Computed values

compound	symmetry	system	functional	result
BaYIn2	No. 123	neutral In vacancy defect (VIn), 32-site supercell	HISS	density of states within about 0.4 eV of the Fermi energy 0.514 states/eV per atom
Zr2RuGa8	P4/mmm	Sn substituting for Ga (site 2 of 3), 1 in 32	DFT (PBEsol)	density of states within about 0.4 eV of the Fermi energy 0.379 states/eV per atom
Co5NiAl6	No. 10	substitutional In impurity at the Al site (InAl) (site 3 of 3), site fraction 1/18	optB86b-vdW	density of states within about 0.4 eV of the Fermi energy 0.557 states/eV per atom
MoCo8	No. 139	neutral N interstitial (N_i), 27-site supercell	DFT (r2SCAN)	density of states within about 0.4 eV of the Fermi energy 1.027 states/eV per atom; spin polarisation in the vicinity of the Fermi level -31.96 %; total spin moment per cell 39.25 μ_B; largest single-site spin moment (m_max) 1.838 μ_B
Pd2Ge3	Pnma	Co substituting for Pd (6-fold site), 6.25% Co	hybrid DFT (HSE06)	density of states within about 0.4 eV of the Fermi energy 0.202 states/eV per atom
Mn2CoGa	No. 216	-	AM05	density of states within about 0.4 eV of the Fermi energy 1.067 states/eV per atom; spin polarisation in the vicinity of the Fermi level -27.38 %; largest single-site spin moment (m_max) 3.122 μ_B
Zr3N	No. 167	-	MS0	density of states within about 0.4 eV of the Fermi energy 0.741 states/eV per atom
NbWIr3Co3	No. 38	substitutional Ru impurity at the Ir site (RuIr) (site 1 of 2), site fraction 1/12	hybrid DFT (HSE06)	density of states within about 0.4 eV of the Fermi energy 0.303 states/eV per atom; spin polarisation in the vicinity of the Fermi level 4.85 %; total spin moment per cell 14.18 μ_B; largest single-site spin moment (m_max) 1.950 μ_B
Ti5MoSe8	No. 6	dopant pair: middle	hybrid DFT (HSE06)	density of states within about 0.4 eV of the Fermi energy 0.371 states/eV per atom
Sc5Ge3	No. 193	substitutional Nb impurity at the Sc site (NbSc) (8-fold site), Nb doping level: 10%	LAK	density of states within about 0.4 eV of the Fermi energy 0.592 states/eV per atom
LaScPt2	No. 123	-	DFT-LDA	density of states within about 0.4 eV of the Fermi energy 0.803 states/eV per atom
LuSc3Nb4Si4	No. 107	-	HSE03	density of states within about 0.4 eV of the Fermi energy 0.662 states/eV per atom
BaSrRh6Zn4	No. 191	-	r²SCAN+SOC	density of states within about 0.4 eV of the Fermi energy 0.956 states/eV per atom
Co25Pb2	No. 166	widely separated impurity pair	DFT (r2SCAN)	density of states within about 0.4 eV of the Fermi energy 0.852 states/eV per atom; spin polarisation in the vicinity of the Fermi level -64.49 %; largest single-site spin moment (m_max) 1.967 μ_B
Zr3CuAl3Si2	No. 157	-	hybrid DFT (HSE06)	density of states within about 0.4 eV of the Fermi energy 0.268 states/eV per atom
MgSc2Ru4Al	No. 123	neutral Ru vacancy defect (VRu), 32-site supercell	MS1	density of states within about 0.4 eV of the Fermi energy 0.930 states/eV per atom
Cr3Mo3Ge2	No. 155	-	hybrid DFT (HSE06)	density of states within about 0.4 eV of the Fermi energy 0.481 states/eV per atom
PuWC2	Pnma	-	r²SCAN-L	density of states within about 0.4 eV of the Fermi energy 0.717 states/eV per atom; largest single-site spin moment (m_max) 3.889 μ_B
AgF3	Im-3	O substituting for F, 1 in 24	DFT (r2SCAN)	density of states within about 0.4 eV of the Fermi energy 0.351 states/eV per atom
NbMo3Se6Te2	No. 156	neutral Se self-interstitial (Se_i), 36-site supercell	rev-vdW-DF2	density of states within about 0.4 eV of the Fermi energy 0.267 states/eV per atom
Hf4Ti2Si3Ge	Amm2	-	optB88-vdW	density of states within about 0.4 eV of the Fermi energy 0.799 states/eV per atom; excess enthalpy over a mechanical mixture of P4/mbm Hf2TiSi2 and P4/mbm Hf2TiGe2 1.932 meV/atom
Sc2Pd2Sn	No. 166	neutral Sn vacancy defect (VSn), 35-site supercell	SCAN+rVV10	density of states within about 0.4 eV of the Fermi energy 0.373 states/eV per atom
HfIrRh2	No. 123	substitutional Ag impurity at the Rh site (AgRh), site fraction 1/16	DFT (PBEsol)	density of states within about 0.4 eV of the Fermi energy 0.826 states/eV per atom
PtPd3In4	No. 146	neutral Pd-on-In antisite defect (PdIn) (next to 6 In, 6 Pd and 1 Pt), 32-site supercell	hybrid DFT (HSE06)	density of states within about 0.4 eV of the Fermi energy 0.335 states/eV per atom